Ti4ON4 in I4/m (wavelength: 555, thickness: 200) was studied in PBEsol, for the best-conducting or the mean polarisation (remark: above a zero of ε1 at 2.01 eV that is too damped to count), where its energy of the lowest-lying plasmon mode for the most conducting or the mean polarization equals 12.65 eV.
Within PBEsol, for the best-conducting or the mean polarisation, Ca<sub>5</sub>Sm<sub>2</sub>Rh in No. 12 (wavelength: 633, thickness: 10) is found to have an energy of the lowest-lying plasmon mode for the most conducting or the mean polarization of 9.61 eV.
La<sub>2</sub>MgNS<sub>2</sub> in No. 164 was studied in r2SCAN+rVV10, for the best-conducting or the mean polarisation (remark: above a zero of ε1 at 1.46 eV that is too damped to count), where its energy of the lowest-lying plasmon mode for the most conducting or the mean polarization equals 13.56 eV.
gallium(III) antimonide in No. 57 was studied in r2SCAN+rVV10, for the best-conducting or the mean polarisation (remark: above a zero of ε1 at 0.70 eV that is too damped to count), where its energy of the lowest-lying plasmon mode for the most conducting or the mean polarization equals 14.52 eV.
Within r2SCAN+rVV10, for the best-conducting or the mean polarisation, CaY<sub>3</sub>Te<sub>4</sub> in No. 221 is found to have an energy of the lowest-lying plasmon mode for the most conducting or the mean polarization of 2.03 eV.
LiBaTe<sub>2</sub> in No. 129 was studied in r2SCAN+rVV10, for the best-conducting or the mean polarisation, where its energy of the lowest-lying plasmon mode for the most conducting or the mean polarization equals 2.11 eV.
ZnSc<sub>6</sub>S<sub>4</sub> in No. 63 was studied in r2SCAN, for the best-conducting or the mean polarisation (remark: above a zero of ε1 at 2.55 eV that is too damped to count), where its energy of the lowest-lying plasmon mode for the most conducting or the mean polarization equals 18.05 eV.
Within r2SCAN, for the best-conducting or the mean polarisation, NaTiO<sub>2</sub> in No. 194 is found to have an energy of the lowest-lying plasmon mode for the most conducting or the mean polarization of 2.00 eV.
Within r2SCAN, for the best-conducting or the mean polarisation, ordered Sc<sub>0.5</sub>Al<sub>0.5</sub>Zr<sub>6</sub>N<sub>8</sub> in No. 123 is found to have an energy of the lowest-lying plasmon mode for the most conducting or the mean polarization of 1.85 eV.
Within r2SCAN, for the best-conducting or the mean polarisation, NbWO<sub>4</sub>F<sub>2</sub> in No. 123 is found to have an energy of the lowest-lying plasmon mode for the most conducting or the mean polarization of 1.88 eV.
Within r2SCAN, for the best-conducting or the mean polarisation, ordered PdAlGe<sub>0.5</sub>Si<sub>0.5</sub> in No. 62 (remark: above a zero of ε1 at 2.13 eV that is too damped to count) is found to have an energy of the lowest-lying plasmon mode for the most conducting or the mean polarization of 16.88 eV.
Within r2SCAN, for the best-conducting or the mean polarisation, YGe<sub>3</sub> in No. 65 is found to have an energy of the lowest-lying plasmon mode for the most conducting or the mean polarization of 16.09 eV.